DFT results

crystal & space group & theory & result & expt. \\
\hline
trigonal CsSc(SO4)2 & P-3m1 & r²SCAN+rVV10 & volumetric mass density 3.08 g/cm3; decomposition energy (negative if stable) 13 meV per atom; atomization energy per atom 5.08 eV per atom & CsSc(SO4)2 (trigonal, anhydrous alum type, P321): density = 3.065 g/cm³ (293 K, pycnometry) \\
tetragonal TiMoH4 & P4/mmm & PBEsol & volumetric mass density 5.90 g/cm3; DOS(EF) 0.44 per eV per atom & - \\
rhombohedral Zr3Fe8Si & R-3m & r²SCAN & volumetric mass density 7.29 g/cm3; decomposition energy (negative if stable) 46 meV per atom; atomization energy per atom 5.16 eV per atom; DOS(EF) 0.61 per eV per atom & - \\
PbSnS2 & Pmn21 & vdW-DF-cx & volumetric mass density 6.46 g/cm3; decomposition energy (negative if stable) 27 meV per atom & PbSnS2 (teallite, Pnma): density = 6.4 g/cm³ \\
hexagonal Th2Pb & P63/mmc & r²SCAN & volumetric mass density 11.98 g/cm3; atomization energy per atom 5.21 eV per atom; DOS(EF) 0.501 per eV per atom & - \\
triclinic Cd2B5O9I·H2O & P1 & r²SCAN & volumetric mass density 4.44 g/cm3; decomposition energy (negative if stable) 32 meV per atom; atomization energy per atom 5.40 eV per atom & - \\
tetragonal TlPbSe2 & P4/mmm & r²SCAN & volumetric mass density 8.29 g/cm3; decomposition energy (negative if stable) 35 meV per atom; atomization energy per atom 2.98 eV per atom; DOS(EF) 0.42 per eV per atom & - \\
orthorhombic CaAl2ThO6 & Pmc21 & r²SCAN & volumetric mass density 6.64 g/cm3; atomization energy per atom 6.78 eV per atom & - \\
HBO2 & P212121 & PBEsol & volumetric mass density 2.59 g/cm3 & HBO2 (phase not stated): density = 2.486 g/cm³ \\
tetragonal RbRu2P2 & I4/mmm & r²SCAN & volumetric mass density 5.41 g/cm3; decomposition energy (negative if stable) -90 meV per atom; atomization energy per atom 4.76 eV per atom; DOS(EF) 0.44 per eV per atom & - \\
cubic YbOs4Sb12 & Im-3 & r²SCAN & volumetric mass density 9.70 g/cm3; decomposition energy (negative if stable) 13 meV per atom; atomization energy per atom 3.99 eV per atom; DOS(EF) 1.02 per eV per atom & - \\
orthorhombic Li4TaAs3 & Ibca & r²SCAN & volumetric mass density 4.42 g/cm3; decomposition energy (negative if stable) 107 meV per atom; atomization energy per atom 3.53 eV per atom & - \\
MgHCl & P4/nmm & rev-vdW-DF2 & volumetric mass density 2.36 g/cm3; decomposition energy (negative if stable) 115 meV per atom & - \\
monoclinic MoO2Br2 & Cc & optB86b-vdW & volumetric mass density 4.24 g/cm3; decomposition energy (negative if stable) -30 meV per atom & - \\
tetragonal NaRuAs & P4/nmm & PBE & volumetric mass density 5.65 g/cm3; decomposition energy (negative if stable) -58 meV per atom; atomization energy per atom 4.00 eV per atom; DOS(EF) 0.29 per eV per atom & - \\
hexagonal LiNiN & P-6m2 & r²SCAN & volumetric mass density 3.48 g/cm3; atomization energy per atom 3.75 eV per atom & - \\